Computed values

At the r²SCAN+rVV10 level, Ir₂TeS₃ (Pnma) shows a calculated density of 8.90 g/cm3, a signed distance to the hull of all other phases (positive above) of 49 meV/atom and a cohesion energy of 4.92 eV atom⁻¹.
At the r²SCAN+rVV10 level, MgZn3O4 (I-42m) shows a calculated density of 5.03 g/cm3, a signed distance to the hull of all other phases (positive above) of 42 meV/atom and a cohesion energy of 4.23 eV atom⁻¹.
At the r²SCAN level, AlO(OH) (Cm) shows a calculated density of 3.03 g/cm3, a signed distance to the hull of all other phases (positive above) of 45 meV/atom and a cohesion energy of 5.36 eV atom⁻¹. In the lab, AlO(OH) (diaspore, Pnma) shows a density of 3.44 g/cm³ (single crystal).
According to r²SCAN, Ta₃C₂As₂ (P3̄m1) has a calculated density of 11.72 g/cm3, a signed distance to the hull of all other phases (positive above) of 191 meV/atom, a cohesion energy of 6.84 eV atom⁻¹ and a density of states at the Fermi level of 0.40 per eV per atom.
At the r²SCAN+rVV10 level, ZrMo₂O₈ (C2) shows a calculated density of 4.86 g/cm3, a signed distance to the hull of all other phases (positive above) of 81 meV/atom and a cohesion energy of 6.19 eV atom⁻¹. Experimentally, ZrMo2O8 (monoclinic, C2/c) has a density of 4.771 g/cm³ (powder, X-ray density, X-ray diffraction).
According to PBEsol, NiIrIn₃ (P2₁/m) has a calculated density of 10.78 g/cm3, a signed distance to the hull of all other phases (positive above) of 27 meV/atom and a density of states at the Fermi level of 0.45 per eV per atom.
At the PBEsol level, CaMgSi (Pnma) shows a calculated density of 2.30 g/cm3, a signed distance to the hull of all other phases (positive above) of -70 meV/atom and a density of states at the Fermi level of 0.06 per eV per atom.
According to r²SCAN+rVV10, CsSc₅Zr₂Te₁₂ (C2/m) has a calculated density of 4.90 g/cm3, a signed distance to the hull of all other phases (positive above) of 33 meV/atom and a cohesion energy of 4.52 eV atom⁻¹.
According to r²SCAN, CaPt₂Sn (Cmcm) has a calculated density of 11.20 g/cm3, a cohesion energy of 4.96 eV atom⁻¹ and a density of states at the Fermi level of 0.391 per eV per atom.
According to r²SCAN+U+rVV10, CrRuCl6 (R3) has a calculated density of 3.43 g/cm3 and a signed distance to the hull of all other phases (positive above) of 10 meV/atom.
At the r²SCAN+rVV10 level, La5Re2Si2Sb2O3Br (P4/nmm) shows a calculated density of 7.62 g/cm3, a signed distance to the hull of all other phases (positive above) of 69 meV/atom, a cohesion energy of 6.16 eV atom⁻¹ and a density of states at the Fermi level of 0.44 per eV per atom.
At the r²SCAN level, YTi₃O₆ (P1̄) shows a calculated density of 4.47 g/cm3, a signed distance to the hull of all other phases (positive above) of 72 meV/atom and a cohesion energy of 6.82 eV atom⁻¹.
According to r²SCAN, Er2Sn2O7 (Fd-3m) has a calculated density of 8.25 g/cm3 and a signed distance to the hull of all other phases (positive above) of -47 meV/atom.
At the r²SCAN level, Cr3Mo2O12 (Pbcn) shows a calculated density of 4.16 g/cm3, a signed distance to the hull of all other phases (positive above) of 43 meV/atom and a cohesion energy of 5.37 eV atom⁻¹.
At the r²SCAN+U level, Y₇Cu₁₆TcO₃₂ (C2) shows a calculated density of 6.24 g/cm3 and a signed distance to the hull of all other phases (positive above) of 36 meV/atom.
At the r²SCAN+rVV10 level, NaY₂TiO₅Cl (P4/nmm) shows a calculated density of 4.36 g/cm3, a signed distance to the hull of all other phases (positive above) of 108 meV/atom and a cohesion energy of 6.39 eV atom⁻¹.